First-principles data

SnSi2Ge3 (Imm2) (-2% uniaxial strain along [010]) was studied in DFT (PBEsol), where its computed E_g (direct) equals 0.514 eV.
MgLaYO4 (I4mm) was studied in DFT (PBEsol), where its computed E_g (direct) equals 2.802 eV.